When Y4O (C2/c, monoclinic) is calculated with DFT-r2SCAN, the mean distance from O to its 4 nearest neighbours is 2.194 Å.